crystal & symmetry & system & expt. & method & remark & result \\
\hline
BaAu₂Te₂ & P3̄m1 & - & - & optPBE-vdW & - & mean atomic volume 32.7 Å3/atom \\
In2GaAlP3Sb & Cm & -2% biaxial strain in the (001) plane & - & optB88-vdW & doubtful: the gap is so narrow that the bands may be crossed or inverted & theoretical band gap Eg 0.11 eV \\
half-Heusler YNiBi & F-43m & at 2 GPa & - & DFT-r2SCAN & - & me* 0.70 m_e \\
In4NP2As & R3m & - & - & DFT-HSE06 & - & Debye temperature (elastic) 281.4 K \\
CrFeB₂ & Amm2 & - & - & DFT-PBEsol & - & magnetic moment 0.51 μ_B/atom \\
beta-cristobalite-type GeO₂ & I4̄2d & - & GeO2 (rutile, P42/mnm): optical gap = 5.35 eV (direct-allowed transition) & DFT-r2SCAN & - & theoretical band gap Eg 4.45 eV \\
CaTiF₆ & Fm3̄m & under uniaxial strain of +2% in the [110] direction & - & r²SCAN+D3(BJ)-ATM & - & strain energy Es 0.728 meV atom⁻¹; uniaxial stress σ (positive in tension) 0.689 GPa \\
LuWN₃ & P2₁/m & - & - & DFT-r2SCAN & - & me* 0.45 m_e \\
Al2Ga2N2PAs & Fmm2 & - & - & DFT-r2SCAN & - & mean density of states in a window of roughly ±0.4 eV centred on EF 0.110 states/eV per atom; highest Gamma-point phonon wavenumber of the calculated cell 581.7 cm-1; ΔH_mix relative to Ga₄N₂PAs (I4̄2m) and Al₄N₂PAs (I4̄2m) -6.308 meV atom⁻¹ \\
SnSi₂ & I4̄m2 & (001) biaxial strain, ε = -2% & - & GFN1-xTB (tight binding) & - & strain energy Es 6.007 meV atom⁻¹; average in-plane stress (σxx + σyy)/2 (tensile > 0) -1.950 GPa \\
Pb₅S₃Se₂ & C2/m & - & - & DFT-PBEsol & doubtful & me* 0.13 m_e \\
BaAg₂SiTeS₂Se & Cm & - & - & BLYP & doubtful: this method may have relaxed the cell to another structure than the given one & hole effective mass (harmonic mean over directions) 0.949 m_e \\
CeZrPd₂Sb₂ & P3̄m1 & - & - & DFT-PBEsol & not the ground state; without LO-TO splitting & highest optical phonon frequency at Γ 187 cm-1 \\
Lu₂TeSeH₂ & P6̄m2 & 2/2 SL & - & PET-OMat-S (machine-learned potential) & - & E_form -1.21 eV atom⁻¹ \\
MgAg₂Cu & I4/mmm & +2.4% biaxial strain parallel to (110), zero out-of-plane strain & - & HSE12s & - & theoretical band gap Eg 0.00 eV \\
BaPdInSn & R3m & - & - & DFT-PBEsol & - & mean density of states in a window of roughly ±0.2 eV centred on EF 0.514 states/eV per atom; mean Fermi speed 5.277 10⁵ m/s; Hill-averaged shear modulus GH 21.57 GPa; E_Hill 56.74 GPa; elastic constant C11 91.79 GPa; elastic constant C12 46.10 GPa \\